DFT results

formula, symmetry, theory, result
hexagonal Ti6InSi, P-6m2, DFT-r2SCAN, basal-plane resistivity due to electron-phonon scattering at room temperature 162.9 μΩ cm; phonon-limited electrical resistivity ρc at room temperature 82.28 μΩ cm; λ 0.684; 300 K electron mean free path 2.086 nm
AuBr3, R-3m, DFT-PBEsol, lowest zone-center optical phonon frequency (negative if imaginary) -50.40 cm⁻¹
CrB-type ZrPd, -, DFT-PBEsol, electronic density of states near the Fermi level (within about 0.2 eV) 0.778 states/eV per atom; Fermi-surface average of vF 2.610 10⁵ m/s; isotropically averaged Drude plasma energy 3.327 eV; directionally averaged resistivity–mean free path product 17.20 10⁻¹⁶ Ω m²
CaHfSb, P4/nmm, DFT-r2SCAN, basal-plane resistivity due to electron-phonon scattering at room temperature 17.66 μΩ cm; phonon-limited electrical resistivity ρc at room temperature 232.2 μΩ cm; λ 0.175; 300 K electron mean free path 17.63 nm